Computed values

| formula | space group | functional | calculated band gap [eV] |
|---|---|---|---|
| triclinic Ba₃Ga₄O₉ | P1̄ | hybrid DFT (HSE06) | 4.7 |
| orthorhombic CuTcO₄ | Cmcm | hybrid DFT (HSE06) | 1.0 |
| Cu3Fe2(SeO3)6 | P21/c | r²SCAN+U | 1.3 |
| orthorhombic KCeFeS₃ | Cmcm | hybrid DFT (HSE06) | 1.2 |